HfZrCN (R3m), neutral C vacancy, 28-atom cell, from the pure elements
functional: DFT-PBEsol
defect formation energy: 1.69 eV

GeSb2SeTe3, neutral vacancy on the tellurium sublattice (V_Te) (next to 3 Ge and 3 Sb) in a sheet, 28-atom host supercell, chemical potentials taken from the elemental phases
functional: WC
remark: doubtful: it includes the strain energy of another functional's geometry
defect formation energy: 1.72 eV